Simulation summary

formula & symmetry & method & density by the RPA [g/cm³] \\
\hline
Ba$_{2}$Ta$_{2}$O$_{7}$ & Fd$\bar{3}$m, no. 227 & derived from the RPA on the volume (on r2SCAN's orbitals) & 7.73 \\
Ca$_{2}$Sn$_{3}$O$_{8}$ & C2/m, no. 12 & derived from the RPA on the volume (on r2SCAN's orbitals) & 5.221 \\
Be$_{2}$PN$_{3}$ & Cmc2$_{1}$, no. 36 & derived from the RPA on the volume (on r2SCAN's orbitals) & 3.224 \\
BaCoSi$_{2}$ & Pmmn, no. 59 & derived from the RPA on the volume (on r2SCAN's orbitals) & 5.16 \\
Sr$_{4}$H$_{7}$ & P$\bar{4}$3m, no. 215 & derived from the RPA on the volume (on r2SCAN's orbitals) & 2.992 \\
Mg$_{5}$O$_{4}$(OH)$_{2}$ & R$\bar{3}$m, no. 166 & derived from the RPA on the volume (on r2SCAN's orbitals) & 3.199 \\
LiSnS2 & R-3m & derived from the RPA on the volume (on r2SCAN's orbitals) & 4.19 \\
A15 V$_{3}$Al & - & derived from the RPA on the volume (on r2SCAN's orbitals) & 5.57 \\